We ran DFT (LDA) on VO2(R) and found that its net magnetic moment μ is 0.24 Bohr magnetons per atom.